DFT results

| Compound | Case | Functional | Remark | Result |
|---|---|---|---|---|
| amorphous HfO2 surface bearing 6.7 OH groups per nm² | reaction O-H* + Hf(NMe2)4 → O-Hf(NMe2)3* + HNMe2 (Hf(NMe2)4 = tetrakis(dimethylamido)hafnium) at a full inhibitor layer of (3-aminopropyl)triethoxysilane (bound by APTES + H* → SiC7H18NO2* + C2H6O; 1.7 per nm²), less one molecule per cell,, 1.19 nm² cell, gas at 10 Pa | transition-state theory on optB88-vdW//r²SCAN+rVV10 | not checked against measurements; one patch of a glass that a learned potential made; the reference layer relaxed to a lower form; with estimated vibrations | Arrhenius activation energy of the surface reaction starting from the adsorbed state at 250 °C 0.33 eV; decadic logarithm of the rate coefficient in s⁻¹ for reaction out of the adsorbed state at 250 °C 10.0; log10(k_rev/s⁻¹) at 250 °C 8.4; log10 of the reactive sticking coefficient at 250 °C 0.0 |
| clean TiN(100) surface | reaction [C4H10N]* + Mo(CO)6 → [C4H10N]Mo(CO)5* + CO at a full inhibitor layer of butylamine (bound by BuNH2 → C4H10N* + ½ H2; 5.6 per nm²), less one molecule per cell,, 1.78 nm² cell, gas at 10 Pa | transition-state theory on r²SCAN+rVV10 | not checked against measurements; from a constrained structure, not a true saddle; with estimated vibrations | Arrhenius activation energy of the surface reaction starting from the adsorbed state at 250 °C 1.78 eV; log10 of the forward prefactor in s⁻¹ at 250 °C, with the adsorbed state as the initial state 13.1; decadic logarithm of the rate coefficient in s⁻¹ for reaction out of the adsorbed state at 250 °C -4.0; log10(k_rev/s⁻¹) at 250 °C 3.7; log10 of the reactive sticking coefficient at 250 °C -18.3 |
| clean W(110) | reaction [C4H9S]* + W(CO)6 → [C4H9S]W(CO)5* + CO at a full inhibitor layer of butanethiol (bound by BuSH → C4H9S* + ½ H2; 6.1 per nm²), 1.48 nm² cell, gas at 10 Pa | transition-state theory on r²SCAN+rVV10 | not checked against measurements; a higher saddle may lie on the way; from a constrained structure, not a true saddle; the true top may be higher; with estimated vibrations | Arrhenius activation energy of the surface reaction starting from the adsorbed state at 250 °C 2.70 eV; log10 of the forward prefactor in s⁻¹ at 250 °C, with the adsorbed state as the initial state 8.7; decadic logarithm of the rate coefficient in s⁻¹ for reaction out of the adsorbed state at 250 °C -17.3; log10 of the reactive sticking coefficient at 250 °C -31.8 |
| amorphous SiO2 with 4.1 OH per nm² | reaction O-H* + Ru(tmm)(CO)3 → O-Ru(CO)3(tmm·H)* (Ru(tmm)(CO)3 = tricarbonyl(trimethylenemethane)ruthenium) at a full inhibitor layer of (dimethylamino)dimethyl(3,3,3-trifluoropropyl)silane (bound by SiMe2(C2H4CF3)(NMe2) + H* → SiC5H10F3* + C2H7N; 2.1 per nm²), 1.45 nm² cell, gas at 10 Pa | transition-state theory on ωB97M-V//r²SCAN+rVV10 | not checked against measurements; from a constrained structure, not a true saddle; one patch of a glass that a learned potential made; the slab has a lower form; with estimated vibrations | Arrhenius activation energy of the surface reaction starting from the adsorbed state at 250 °C 1.40 eV; decadic logarithm of the rate coefficient in s⁻¹ for reaction out of the adsorbed state at 250 °C -1.6; log10(k_rev/s⁻¹) at 250 °C 4.1; log10 of forward reaction events per site per second at 250 °C, disregarding the reverse reaction -9.8 |
| clean Cu(110) | reaction [C4H9S]* + HfCl4 → Cl* + [C4H9S]HfCl3 at a full inhibitor layer of butanethiol (bound by BuSH → C4H9S* + ½ H2; 5.6 per nm²), 1.08 nm² cell, gas at 10 Pa | transition-state theory on optB88-vdW//r²SCAN+rVV10 | not checked against measurements; from a constrained structure, not a true saddle; the top may be a constrained point on the way into the layer; with estimated vibrations | Arrhenius activation energy of the surface reaction starting from the adsorbed state at 250 °C 1.93 eV; decadic logarithm of the rate coefficient in s⁻¹ for reaction out of the adsorbed state at 250 °C -6.6; log10 of the reactive sticking coefficient at 250 °C -19.8 |
| bare a-Al2O3 | reaction Ru(dmbd)(CO)3 → Ru(dmbd)(CO)2* + CO (Ru(dmbd)(CO)3 = tricarbonyl(2,3-dimethylbutadiene)ruthenium), 1.11 nm² cell, gas at 10 Pa | transition-state theory on HSE06-D3(BJ)//r²SCAN+rVV10 | r2SCAN+rVV10 missed its lab check on sticking probabilities; one patch of a glass that a learned potential made | Arrhenius activation energy of the surface reaction starting from the adsorbed state at 250 °C 1.28 eV; decadic logarithm of the rate coefficient in s⁻¹ for reaction out of the adsorbed state at 250 °C 1.2; log10(k_rev/s⁻¹) at 250 °C 9.3; log10 of the reactive sticking coefficient at 250 °C -7.2 |
| clean Ru(0001) | reaction Ru(acac)3 → C15H20O6Ru* + H* (by C-H scission; Ru(acac)3 = tris(acetylacetonato)ruthenium) at a full inhibitor layer of butanethiol (bound by BuSH → C4H9S* + ½ H2; 5.7 per nm²), 1.57 nm² cell, gas at 10 Pa | transition-state theory on rev-vdW-DF2//r²SCAN+rVV10 | not checked against measurements; a surface atom is drawn up, over an unknown barrier; from a constrained structure, not a true saddle; with estimated vibrations | Arrhenius activation energy of the surface reaction starting from the adsorbed state at 250 °C 4.10 eV; decadic logarithm of the rate coefficient in s⁻¹ for reaction out of the adsorbed state at 250 °C -30.5; log10 of the reactive sticking coefficient at 250 °C -44.4 |